At the r2SCAN level, hexagonal Ba3FeN3 (space group #176) shows an electron density of states mass of 4.1 m_e, an effective density of conduction states at 300 K of 2.1e+20 per cm³, a distance to the next conduction band of its spin of 0.00 eV, a hole mass of 0.24 m_e, a hole density of states mass of 0.22 m_e and an effective density of valence states at 300 K of 2.7e+18 per cm³.